First-principles data

- WTa5N6 (Cm, #8): PET-OMAD-S (machine-learned potential) polycrystalline shear modulus in the Voigt-Reuss-Hill approximation 175.1 GPa, polycrystalline Young's modulus (Hill) 441.4 GPa